## La2CoGaSn [P4/mmm]
DFT (r2SCAN) results
Re(ε) at 633 nm: 0.96
imaginary part of the dielectric function at 633 nm: 16

## Y4ScTe5 [I4/m]
r2SCAN+rVV10 results
Re(ε) at 633 nm: -1.7
imaginary part of the dielectric function at 633 nm: 3.2